Calculated properties

[rev-vdW-DF2] Sn(tBu)(NMe2)3 adsorbed on bare Cu(111), coverage 0.67 per nm², intact (remark: partly dissociated, with a bond stretched by over 18%; at best metastable, as a reacted form is lower in r2SCAN+rVV10): closest bonding distance of adsorbate Sn to surface Cu = 2.60 Å